First-principles data

Formula; Symmetry; Functional; Volume [Å³ per atom]
ordered Ge0.4Si0.6; R-3m; r²SCAN; 21
intermetallic NbW; P4/nmm; GGA-PBEsol; 16